Calculated properties

the learned potential PET-OMATPES, at its own relaxed structure and not DFT's predicts that intermetallic Hf7Ni4Al3 (P63/mmc) has a volume in a learned potential, at its own relaxed structure of 17.24 Å³ per atom, a formation energy in a learned potential, at its own relaxed structures of -0.343 eV per atom and an energy above rivals in a learned potential, at its own relaxed structures of 173 meV per atom. the learned potential PET-OMATPES, at its own relaxed structure and not DFT's predicts that Rb4Pu3O12 (rubidium plutonium oxide) (Immm) has a volume in a learned potential, at its own relaxed structure of 19.73 Å³ per atom, a formation energy in a learned potential, at its own relaxed structures of -2.442 eV per atom and an energy above rivals in a learned potential, at its own relaxed structures of 43 meV per atom. the learned potential PET-OMATPES, at its own relaxed structure and not DFT's gives Y2NiAs2 (yttrium nickel arsenide) (P63/mmc) a volume in a learned potential, at its own relaxed structure of 20.62 Å³ per atom, a formation energy in a learned potential, at its own relaxed structures of -1.422 eV per atom and an energy above rivals in a learned potential, at its own relaxed structures of 43 meV per atom. the learned potential PET-OMATPES, at its own relaxed structure and not DFT's predicts that intermetallic MnNi4Ga (C2/m) has a volume in a learned potential, at its own relaxed structure of 11.35 Å³ per atom, a formation energy in a learned potential, at its own relaxed structures of -0.228 eV per atom and an energy above rivals in a learned potential, at its own relaxed structures of 81 meV per atom.